Simulation summary

AlNiPt₂ (P4/mmm, No. 123) by PBEsol (remark: doubtful: the cell and its end members may not have kept one structure) => NiPt–AlPt mixing energy (P4/mmm endmembers as reference) -166.8 meV per atom
AlNi₃Pt₄ (I4/mmm, No. 139) by LDA (remark: doubtful: it includes the strain energy of another functional's geometry) => NiPt–AlPt mixing energy (P4/mmm endmembers as reference) -83.64 meV per atom